Computed values

## TiZrO<sub>4</sub> (space group R-3m, no. 166)
r2SCAN results
remark: doubtful
electron band mass: 2.19 m_e

## YSc<sub>2</sub>InN<sub>4</sub> (space group P2/m, no. 10), uniaxial [001] strain of +1%, laterally clamped
PBEsol results
electron band mass: 0.28 m_e

## InGa<sub>2</sub>PAs<sub>2</sub> (space group Imm2, no. 44), (001) in-plane biaxial strain of -3%
LDA results
electron band mass: 0.04 m_e

## BaFe<sub>2</sub>TiO<sub>6</sub> (space group R3, no. 146)
PBEsol results
remark: doubtful
electron band mass: 5.10 m_e

## Pb<sub>4</sub>SSe<sub>2</sub>Te (space group C2/m, no. 12), uniaxial [010] strain of +1%
LDA (VWN) results
remark: doubtful: the gap is so narrow that the bands may be inverted
electron band mass: 0.11 m_e

## In<sub>3</sub>GaSe<sub>3</sub>S (space group P3m1, no. 156), (0001) in-plane biaxial strain of +1%, no out-of-plane cell relaxation
GLLB-SC results
electron band mass: 0.12 m_e

## Cd<sub>4</sub>TeS<sub>3</sub> (space group P-43m, no. 215), uniaxial [111] strain of +2.4%
PBE+D3(BJ) results
electron band mass: 0.09 m_e

## ScAl3O6 (space group Cm)
WC results
remark: doubtful
electron band mass: 1.07 m_e